First-principles data

* Nb₃Mn₈Rh (P3m1): DFT (r2SCAN) net spin moment 0.00 μB per atom
* NpAs₂ (P4/nmm): DFT (r2SCAN) net spin moment 0.00 μB per atom
* FeIrZn (Cmcm): DFT (r2SCAN) net spin moment 0.00 μB per atom
* Cr₅MnRh₆ (Cmmm): DFT (r2SCAN) net spin moment 0.00 μB per atom
* V₄Pt₅Au (P4/mmm): DFT (r2SCAN) net spin moment 0.00 μB per atom
* VPd₃ (P6₃/mmc): DFT (r2SCAN) net spin moment 0.00 μB per atom
* LiMnC (Fddd): DFT (r2SCAN) net spin moment 0.00 μB per atom
* LiPaNS (R3̄m): DFT (r2SCAN) net spin moment 0.00 μB per atom
* SrCaCrF7 (Pnma): r²SCAN+U net spin moment 0.30 μB per atom
* Ba₃Np₂O₇ (I4/mmm): DFT (r2SCAN) net spin moment 0.00 μB per atom
* Nb₆PtGe (Pm3̄): DFT (r2SCAN) net spin moment 0.18 μB per atom
* Fr₂LiGdBr₆ (Fm3̄m): r²SCAN+rVV10 net spin moment 0.70 μB per atom
* TiRhSn (P6̄2m): DFT (r2SCAN) net spin moment 0.11 μB per atom
* Mg₁₄ZnFeO₁₆ (P4/mmm): r²SCAN+U net spin moment 0.00 μB per atom
* BiCdFeO₄ (Cmcm): r²SCAN+U net spin moment 0.00 μB per atom
* CoNiGe (Pnma): DFT (r2SCAN) net spin moment 0.00 μB per atom